Computed values

r²SCAN gives PdIn2 in I4/mcm (+0.8% biaxial strain in the (100) plane) a lowest optical phonon at the zone centre (negative if imaginary) of 71.87 cm⁻¹.
PET-MAD-S 1.6+D3(BJ) (machine-learned potential) predicts that WAlO4 in C2/m (+1.5% shear strain between [100] and [010]) has a lowest optical phonon at the zone centre (negative if imaginary) of 160.1 cm⁻¹.
r²SCAN predicts that Mn2CoSn in F-43m (-1% biaxial strain in the (111) plane) has a lowest optical phonon at the zone centre (negative if imaginary) of 138.4 cm⁻¹.
PET-MAD-S 1.6 (machine-learned potential) gives β-HfMo2O8 in C2/c (-2% biaxial strain in the (001) plane) a lowest optical phonon at the zone centre (negative if imaginary) of 66.72 cm⁻¹.
GGA-PBEsol gives Mg4Zn4S7Se in P3m1 a lowest optical phonon at the zone centre (negative if imaginary) of 24.56 cm⁻¹, a mean electronic relative permittivity of 5.176, a long-wavelength refractive index (mean over directions) of 2.275 and a birefringence (extraordinary less ordinary index) of -0.027.
PET-MAD-S 1.6 (machine-learned potential) predicts that In6P5Sb in C222 has a lowest optical phonon at the zone centre (negative if imaginary) of 52.94 cm⁻¹, a mean lattice thermal conductivity at 300 K of 19.56 W/(m K) and a mean lattice thermal conductivity at 300 K with a single isotope of each element of 19.68 W/(m K).
PET-OMat-S (machine-learned potential) predicts that HfV2WO10 in P4 has a lowest optical phonon at the zone centre (negative if imaginary) of 42.81 cm⁻¹.
GGA-PBEsol gives CuSi2P3 in Imm2 (at 12 GPa) a lowest optical phonon at the zone centre (negative if imaginary) of 51.01 cm⁻¹, a mean lattice thermal conductivity at 300 K of 17.55 W/(m K) and a mean lattice thermal conductivity at 300 K with a single isotope of each element of 17.80 W/(m K).
HSE predicts that Zr2PdBi3 in P-4m2 (on the lattice of Zr2PdSb3) has a lowest optical phonon at the zone centre (negative if imaginary) of 58.57 cm⁻¹.
SevenNet-l3i5 (machine-learned potential) gives CsO4I in F-43m a lowest optical phonon at the zone centre (negative if imaginary) of -94.90 cm⁻¹.
GGA-PBEsol gives Sc4As3S in Cmmm (+2% biaxial strain in the (001) plane) a lowest optical phonon at the zone centre (negative if imaginary) of 109.4 cm⁻¹.
r²SCAN gives SnSiS4 in I-4 a lowest optical phonon at the zone centre (negative if imaginary) of 95.31 cm⁻¹, a mean lattice thermal conductivity at 300 K of 5.330 W/(m K), a lattice thermal conductivity across the c axis at 300 K of 4.584 W/(m K) and a mean lattice thermal conductivity at 300 K with a single isotope of each element of 5.437 W/(m K).